First-principles data

We ran MS1 on BaAg2SiSe2S2 (Fmm2) and found that its V/N is 25.1 Å³ per atom.

When Ti3RuCN3 (No. 25) is calculated with DFT-PBEsol, the enthalpy of formation is -1.18 eV per atom.

We ran optB88-vdW on Ta4N3 (No. 139) and found that its V/N is 12.0 Å³ per atom.

When Ag4HfTe3S (Cm) is calculated with WC (remark: doubtful: it includes the strain energy of another functional's geometry), the enthalpy of formation is -0.25 eV per atom.

We ran DFT (r2SCAN) on Hg2Zn3S2Te3 (R3m) (+1% biaxial strain in the (10-10) plane) and found that its lowest zone-center optical phonon frequency (negative if imaginary) is 19.15 cm⁻¹.

We ran DFT-PBEsol on LaWO4 (No. 65) and found that its lowest zone-center optical phonon frequency (negative if imaginary) is -68.42 cm⁻¹.

We ran hybrid DFT (HSE06) on Ba2Ag2SeTeH2 (No. 99) (in the unit cell of Ba2Ag2SeTeF2) and found that its lowest zone-center optical phonon frequency (negative if imaginary) is 47.84 cm⁻¹.

When Mg5ZnO6 (R32) (-0.5% biaxial strain in the (0001) plane) is calculated with DFT-PBEsol, the V/N is 11.0 Å³ per atom.

We ran DFT-PBEsol on Pb4SnTe5 (No. 71) and found that its V/N is 33.0 Å³ per atom.

When Ag2HgGeS2Te2 (No. 5) is calculated with mBJ (remark: doubtful), the direction-averaged hole mass mh (harmonic mean) is 0.407 m_e.

When ZrPdGe (No. 189) is calculated with DFT (r2SCAN), the V/N is 17.2 Å³ per atom.

When BaCa4Cd (No. 123) (biaxially strained by +3% in the (001) plane) is calculated with DFT (r2SCAN), the strain along the (001) plane normal is -3.579 %.

When TaPt5 (C2/m) (+1.5% biaxial strain in the (001) plane) is calculated with DFT-PBEsol, the electronic density of states near the Fermi level (within about 0.2 eV) is 0.682 states/eV per atom, the strain-induced change in total energy is 7.862 meV atom⁻¹ and the average of the two in-plane principal stresses (tension taken as positive) is 5.347 GPa.

We ran DFT (r2SCAN) on RbCaCO3F (No. 187) and found that its density ρ is 3.245 g cm⁻³, its average distance from each atom to its closest neighbor is 1.794 angstrom, its lattice constant a is 5.136 angstrom, its c-axis lattice parameter is 4.581 angstrom and its average of the 8 shortest interatomic distances from the Ca site is 2.504 angstrom.

We ran DFT-PBEsol on Cd3SnS3Se (No. 160) (in the unit cell of Pb3SnS3Se) (remark: doubtful: a control may not isolate what it is meant to, or may not be quite as described; without LO-TO splitting) and found that its highest optical phonon frequency at Γ is 216 cm⁻¹.

When SrLa2Se2F4 (I4/mmm) is calculated with SevenNet-0+D3(BJ) (machine-learned potential), the lowest zone-center optical phonon frequency (negative if imaginary) is 48.77 cm⁻¹.